DFT results

Q: What does DFT (r2SCAN) give for the Mg-S pair (Mg(Si)–S(O)) in low quartz (SiO2) (charge -2, atom: S with 1 Si at 2.00 Å and 1 Mg at 2.37 Å, part of the defect)?
A: The Bader charge of S (ground state) is -1.42 e.

Task: estimate the r2SCAN on r2SCAN+rVV10 geometries result for an S atom (bonded to H and C, and to 2 Ru of the surface) of intact adsorbed BuSH on bare Ru(0001) surface (surface concentration Γ = 0.99 nm⁻²) (remark: at best metastable, as a reacted form is lower).
Answer: Bader charge of S (ground state) -0.03 e, Bader charge of S (with the core hole, counting its charge) -0.25 e and adsorbate's gain of Bader electrons with the core hole (which overstates the charge transfer) 0.80